DFT results

According to r2SCAN+rVV10, the point defect B$_{Mo}$ in α-molybdic oxide (remark: the spin is unsure) has a no. of unpaired e⁻ (charge +2) of 1, a no. of unpaired e⁻ (charge +1) of 2, a no. of unpaired e⁻ (charge 0) of 1, a no. of unpaired e⁻ (charge -1) of 0.0, a no. of unpaired e⁻ (charge -3) of 0.0 and a local magnetic moment on the B atom in charge state +2, within its PAW sphere of 0.00 Bohr magnetons.

According to r2SCAN, the point defect Pt$_{Ba}$ in tetragonal barium titanium oxide (P4mm, No. 99) (remark: the perfect host is probably unstable at 0 K; the spin is unsure) has a no. of unpaired e⁻ (charge +6) of 0.0, a no. of unpaired e⁻ (charge +5) of 1, a no. of unpaired e⁻ (charge +1) of 1, a no. of unpaired e⁻ (charge 0) of 0.0, a local magnetic moment on the Pt atom in charge state +5, within its PAW sphere of 0.17 Bohr magnetons and a local magnetic moment on the Pt atom in charge state +1, within its PAW sphere of 0.55 Bohr magnetons.

At the r2SCAN+rVV10 level, the point defect Cr$_{i}$ in 2H-molybdenum(IV) selenide (remark: a lower state may be missing) shows a no. of unpaired e⁻ (charge +2) of 4, a no. of unpaired e⁻ (charge +1) of 5, a local magnetic moment on the Cr atom in charge state +2, within its PAW sphere of 3.33 Bohr magnetons and a local magnetic moment on the Cr atom in charge state +1, within its PAW sphere of 3.64 Bohr magnetons.

According to r2SCAN+rVV10, the point defect Sr$_{Al}$ in Al$_2$SbAs (P$\bar{4}$m2, No. 115) (chemically ordered alloy) has a no. of unpaired e⁻ (charge +1) of 0.0, a no. of unpaired e⁻ (charge 0) of 1, a no. of unpaired e⁻ (charge -1) of 0.0 and a local magnetic moment on the Sr atom in charge state 0, within its PAW sphere of 0.03 Bohr magnetons.